Computed values

According to DFT-HSE06, the orthorhombic Cs2AgVS4 (010) surface (Fddd) (13.9 Å film) has a calculated band gap of 2.01 eV.
According to SevenNet-0 (machine-learned potential), tetragonal Mo5Ir4Ni (P4/mmm) has a compression modulus of 289 GPa.
According to SevenNet-l3i5 (machine-learned potential), CsRbPdH4 (P-4n2) has an atomic volume of 23.8 Å3/atom.
According to MACE-MPA-0 (machine-learned potential), substitutional bismuth on the tellurium site (next to 4 Zn) in monoclinic Mg2Zn4Se3Te3 (Cm) (1 in 9) has a ΔE_sub of 1.67 eV.
At the WC level, substitutional potassium on the cesium site in monoclinic Cs2TaBr2I4 (C2/m) (1 in 8) (remark: doubtful: it includes the strain energy of another functional's geometry) shows a ΔE_sub of 0.56 eV.
According to DFT-HSE06, Be substituting for Ga (site 3 of 5) in InGa5BAs7 (R3m) (20% Be) has a calculated energy of the lowest unoccupied state relative to the highest occupied state of 0.000 eV.
According to DFT-HSE06, the tetragonal CaMgLa2 (110) surface (P4mm) (7.8 Å film) has a work function Φ of 2.85 eV.
According to DFT-HSE06, In4P2AsSb (Amm2) has a formation enthalpy of -0.28 eV per atom.